{"compound": "Cu2RhAl3", "space_group": "Cmmm, #65", "method": "r2SCAN+rVV10", "DOS within ~0.2 eV of EF [states/eV per atom]": 0.218}
{"compound": "Pt4Ag", "space_group": "I4/m, #87", "system": "on the lattice of Pt4Cu", "method": "r2SCAN", "frequency of the lowest Γ-point optical mode (negative values denote imaginary frequencies) [1/cm]": 120.4}
{"compound": "AlN", "space_group": "F-43m, #216", "method": "LDA", "calculated energy band gap [eV]": 3.25, "observed": "band gap = 5.34 eV (zinc blende, indirect)"}
{"compound": "Ag2AuTlTiSe4", "space_group": "P-42m", "method": "HSE12", "electron effective mass m* [m_0]": 1.06}
{"compound": "BaYAu2", "space_group": "P4/mmm", "method": "HSE12s+SOC", "V/N [A^3/atom]": 27.1}
{"compound": "Sr3CaCu2", "space_group": "P4/mmm, #123", "method": "r2SCAN+D4", "V/N [A^3/atom]": 33.1}
{"compound": "LaScSe2", "space_group": "R-3m, #166", "system": "on the lattice of YScSe2", "method": "r2SCAN", "bulk resistivity at room temperature [micro-ohm cm]": 21.7}
{"compound": "Ti2GeSSe5", "space_group": "P3m1, #156", "method": "r2SCAN+rVV10", "E_form [eV atom⁻¹]": -0.96}
{"compound": "La2CrMoO8", "space_group": "C2, #5", "method": "PBEsol+DMFT", "maximum PM-phase persistent d-shell moment [Bohr magnetons]": 1.840, "largest instantaneous d-shell magnetic moment [Bohr magnetons]": 2.236}
{"compound": "Al2NP", "space_group": "Pmn21, #31", "system": "+2% biaxial strain in the (001) plane", "method": "PET-MAD-S 1.6 (machine-learned potential)", "average lattice thermal conductivity at 300 K [W/m·K]": 28.19, "direction-averaged lattice contribution to the thermal conductivity at 300 K with every element isotopically pure [W/m·K]": 28.20}
{"compound": "Zn4SSe2Te", "space_group": "I-42m, #121", "system": "-3% uniaxial strain along [001], other dimensions held", "method": "r2SCAN0+SOC", "calculated energy band gap [eV]": 3.34}
{"compound": "TiRhNiCu", "space_group": "Pmmm, #47", "system": "on the lattice of HfRhNiCu", "method": "r2SCAN", "mean nearest-neighbor separation [Å]": 2.647, "avg. NN distance at the Ti site (12 neighbors) [Å]": 2.697}
{"compound": "YInN2", "space_group": "I41/amd, #141", "method": "HSE06", "calculated energy band gap [eV]": 2.15}
{"compound": "Zn5GaSn", "space_group": "P4/mmm, #123", "method": "PBEsol", "E_form [eV atom⁻¹]": 0.14}
{"compound": "RuIr7", "space_group": "Fm-3m, #225", "method": "vdW-DF2", "remark": "doubtful", "DOS within ~0.2 eV of EF [states/eV per atom]": 0.982}
{"compound": "RbTlSe", "space_group": "R3m, #160", "method": "PET-OMAD-S (machine-learned potential)", "B0 [GPa]": 16}